At the DFT (r2SCAN) level, TiAg3 [I4/mmm] shows a volume of 17 Å³ per atom. At the DFT (r2SCAN) level, TiAgGa [P63/mmc] ((0001)-plane biaxial strain: +1.5%) shows a mean density of states in a window of roughly ±0.2 eV centred on EF of 0.857 states/eV per atom and an average in-plane normal stress (+ tensile, − compressive) of 3.821 GPa. According to r²SCAN+D3(BJ)-ATM, C8H20Cu2I2N4S4 [P-1] has a calculated minimum vertical band gap of 2.244 eV. According to DSH, SnSeO5 [C2/c] (at 6 GPa) has a calculated energy band gap of 5.6 eV.